Q: What does PBE give for the (11-20) facet of Al2ScP3 [#187] (3.6 Å film)?
A: The calculated smallest direct gap is 0.594 eV.